According to the learned potential PET-MAD, at its own relaxed structure and not DFT's, Au4Ba5O (P4mm, No. 99) has a volume in a learned potential, at its own relaxed structure of 30.98 Å³ per atom, a formation energy in a learned potential, at its own relaxed structures of -1.098 eV per atom and an energy above rivals in a learned potential, at its own relaxed structures of 124 meV per atom.
At the the learned potential PET-MAD, at its own relaxed structure and not DFT's level, Nb2Ba5Sb2O15 (P-3m1, No. 164) shows a volume in a learned potential, at its own relaxed structure of 14.40 Å³ per atom, a formation energy in a learned potential, at its own relaxed structures of -2.736 eV per atom and an energy above rivals in a learned potential, at its own relaxed structures of 40 meV per atom.
According to the learned potential PET-OMATPES, at its own relaxed structure and not DFT's, VNa3O4 (R3c, No. 161) has a volume in a learned potential, at its own relaxed structure of 13.82 Å³ per atom, a formation energy in a learned potential, at its own relaxed structures of -2.294 eV per atom and an energy above rivals in a learned potential, at its own relaxed structures of 27 meV per atom. Experiment gives VNa3O4 (phase not stated) a formation enthalpy of -1757.9 kJ/mol (298 K).
At the the learned potential PET-MAD, at its own relaxed structure and not DFT's level, BePdAc (P63/mmc, No. 194) shows a volume in a learned potential, at its own relaxed structure of 22.19 Å³ per atom, a formation energy in a learned potential, at its own relaxed structures of -0.418 eV per atom and an energy above rivals in a learned potential, at its own relaxed structures of 177 meV per atom.